DFT results

Calculations on Sr3As2 (Immm) with hybrid DFT (HSE06) yield a volume of 40.4 Å3/atom.

Calculations on Fe13Co3 (P4/mmm) with hybrid DFT (HSE06) yield a volume of 12.1 Å3/atom.

With DFT (r2SCAN), we obtain for KHfS$_2$ (R$\bar{3}$m, no. 166) a volume of 21.9 Å3/atom.

Calculations on MoRuAl4 (Cmmm) with DFT (PBEsol) yield a volume of 14.4 Å3/atom.